Formula, Space group, Theory, Remark, Result
Ni3Sn4, No. 12, HSE06, not checked against measurements, ballistic conductance per unit area across the (001) plane 0.498 ×10¹⁵ S/m²; ballistic conductance per unit area across the (100) plane 0.426 ×10¹⁵ S/m²; ballistic conductance per unit area across the (010) plane 0.642 ×10¹⁵ S/m²; ballistic conductance per unit area across the (110) plane 0.622 ×10¹⁵ S/m²; ballistic conductance per unit area across the (101) plane 0.446 ×10¹⁵ S/m²; ballistic conductance per unit area across the (011) plane 0.620 ×10¹⁵ S/m²
Lu2Au2In, No. 127, HSE06, not checked against measurements; the lattice has imaginary phonons at 295 K in one or more functionals, ballistic conductance per unit area across the (001) plane 0.646 ×10¹⁵ S/m²; ballistic conductance per unit area across the (100) plane 0.296 ×10¹⁵ S/m²; ballistic conductance per unit area across the (110) plane 0.284 ×10¹⁵ S/m²; ballistic conductance per unit area across the (101) plane 0.616 ×10¹⁵ S/m²; ballistic conductance per unit area across the (111) plane 0.593 ×10¹⁵ S/m²; direction-averaged specific Sharvin conductance 0.459 ×10¹⁵ S/m²
ReCoB, Pnma, r2SCAN + SOC, not checked against measurements; the lattice has imaginary phonons at 295 K in one or more functionals, ballistic conductance per unit area across the (001) plane 0.414 ×10¹⁵ S/m²; ballistic conductance per unit area across the (100) plane 0.327 ×10¹⁵ S/m²; ballistic conductance per unit area across the (010) plane 0.656 ×10¹⁵ S/m²; ballistic conductance per unit area across the (110) plane 0.593 ×10¹⁵ S/m²; ballistic conductance per unit area across the (101) plane 0.364 ×10¹⁵ S/m²; ballistic conductance per unit area across the (011) plane 0.610 ×10¹⁵ S/m²
α-WB, I41/amd, HSE06, not checked against measurements, ballistic conductance per unit area across the (001) plane 0.545 ×10¹⁵ S/m²; ballistic conductance per unit area across the (100) plane 0.772 ×10¹⁵ S/m²; ballistic conductance per unit area across the (110) plane 0.747 ×10¹⁵ S/m²; ballistic conductance per unit area across the (101) plane 0.767 ×10¹⁵ S/m²; ballistic conductance per unit area across the (111) plane 0.746 ×10¹⁵ S/m²; direction-averaged specific Sharvin conductance 0.703 ×10¹⁵ S/m²
Ta3B4, No. 71, TASK, not checked against measurements, ballistic conductance per unit area across the (111) plane 0.715 ×10¹⁵ S/m²; direction-averaged specific Sharvin conductance 0.699 ×10¹⁵ S/m²
Pt3Ge2, No. 63, PBEsol, not checked against measurements; the lattice has imaginary phonons at 295 K in one or more functionals, ballistic conductance per unit area across the (111) plane 0.687 ×10¹⁵ S/m²; direction-averaged specific Sharvin conductance 0.578 ×10¹⁵ S/m²